amorphous oxide with a metal composition of In:Ga:Zn = 1:4:1, O atom (bonded to 1 In and 2 Ga at 1.85 to 2.14 Å), sample 6, generated by quenching, no defect introduced
functional: HSE06 on r2SCAN geometries
remark: such values missed their lab check; a learned potential made the glass
nuclear quadrupole coupling constant C_Q of ¹⁷O: 5.40 MHz